formula & symmetry & method & result \\
\hline
SrLaMg10 & Pmmm, #47 & r²SCAN & shortest Mg–Mg bond length 3.01 angstrom; shortest La–Mg distance 3.51 angstrom; shortest Sr–Mg distance 3.56 angstrom \\
Ti2Fe3Al & P63/mmc & r²SCAN & shortest Fe–Fe bond length 2.35 angstrom; shortest Fe–Al distance 2.46 angstrom; shortest Ti–Fe distance 2.84 angstrom \\
Mg14ZrV & Amm2 & r²SCAN & shortest Mg–V distance 2.99 angstrom; shortest Mg–Mg bond length 3.05 angstrom; shortest Mg–Zr distance 3.09 angstrom \\
K3TlAs2 & Ibam & r2SCAN+rVV10 & shortest Tl–As distance 2.80 angstrom; shortest K–As distance 3.29 angstrom \\
Y3Fe4GaO12 & I-42d, #122 & r2SCAN+U & shortest Ga–O distance 1.85 angstrom; shortest Fe–O distance 1.87 angstrom; shortest Y–O distance 2.35 angstrom \\
Sr6Br5Cl7 & Amm2, #38 & r2SCAN+rVV10 & shortest Sr–Cl distance 2.86 angstrom; shortest Sr–Br distance 3.01 angstrom \\
Ag2PoI4 & I4/m & r2SCAN+rVV10 & shortest Ag–I distance 2.85 angstrom; shortest Po–I distance 3.05 angstrom \\
CaCu(CO3)2 & P-1, #2 & r2SCAN+U & shortest C–O distance 1.26 angstrom; shortest Cu–O distance 1.97 angstrom; shortest Ca–O distance 2.35 angstrom \\
Gd8Rh5C12 & C2/m, #12 & r²SCAN & shortest C–C bond length 1.29 angstrom; shortest Rh–C distance 1.96 angstrom; shortest Gd–C distance 2.38 angstrom \\
KHgI3·H2O & Pna21 & r2SCAN+rVV10 & shortest O–H distance 0.97 angstrom; shortest Hg–I distance 2.73 angstrom; shortest K–O distance 2.74 angstrom; shortest H–I distance 2.82 angstrom \\
CeIrGe & Pnma, #62 & r²SCAN & shortest Ir–Ge distance 2.57 angstrom; shortest Ce–Ir distance 2.91 angstrom \\
CsSm(SeO3)2 & C2/c, #15 & r²SCAN & shortest Se–O distance 1.69 angstrom; shortest Sm–O distance 2.40 angstrom; shortest Cs–O distance 2.94 angstrom \\